Calculated properties

[LDA] ZrNbSe2Te2, sheet: E_form = -0.79 eV atom⁻¹
[PBEsol] HfMn5O6 (P-6) (remark: not the ground state): E_form = -1.51 eV atom⁻¹